formula	system	theory	remark	calculated band gap E_g at Γ for the transition structure [eV]	calculated supercell band gap at Γ in the product state [eV]
non-crystalline InGaZnO₄	reaction Zn-O + H2 → Zn-H + H-O of one molecule with one Zn-O bond, one representative bond, r = 1.99 Å, attacked atom Zn (neighbors O ×4), leaving atom O (neighbors Zn ×3, In ×1, angles to the bond 107°/108°/126°)	PBE0-D3(BJ) on r2SCAN+rVV10 geometries	a learned potential made the glass; reducing the cations instead may be far more favourable	3.08	2.78